Within PET-OMat-S (machine-learned potential), In2Au4SbBi [Fmmm] (remark: doubtful: it relaxed to a cell whose proportions differ from the given one's by over 8%; without LO-TO splitting) is found to have an ω_max(Γ) of 126 1/cm.
Within r²SCAN+D3(BJ), HfTiZr2Se2Te6 [P1] is found to have a V/N of 28.7 Å³ per atom.